Simulation summary

Compound, Symmetry, System, Theory, Result
Zn5Al4S11, P1, -, DFT (r2SCAN), density 3.19 g/cm³; energy above competing phases 36 meV/atom; cohesive energy 3.81 eV/atom
Zr2Sc10Cd2Mg3Te21Se3, P3m1, spin-unpolarized, r2SCAN+rVV10, density 5.04 g/cm³; cohesive energy 4.24 eV/atom
NbCuRb2Te4, Fddd, -, r2SCAN+rVV10, density 4.84 g/cm³; energy above competing phases 4 meV/atom; cohesive energy 3.59 eV/atom
ordered NaIn0.5Ga0.5Ge2N4, Pc, -, r2SCAN+rVV10, density 5.35 g/cm³; energy above competing phases 43 meV/atom; cohesive energy 4.27 eV/atom
ordered Ta0.8Nb0.2C, P-3m1, -, DFT (r2SCAN), density 13.08 g/cm³; energy above competing phases 3 meV/atom; cohesive energy 8.32 eV/atom; states at Fermi level 0.24 per eV per atom
MgAgGe22O46, P-1, -, r2SCANh, density 6.05 g/cm³; energy above competing phases 62 meV/atom
spinel magnesium scandium selenide, Fd-3m, -, r2SCAN+rVV10, density 4.14 g/cm³; energy above competing phases 1 meV/atom; cohesive energy 4.84 eV/atom
Zn3Pt, I4/mmm, -, DFT (r2SCAN), density 11.66 g/cm³; energy above competing phases -12 meV/atom; cohesive energy 2.96 eV/atom; states at Fermi level 0.21 per eV per atom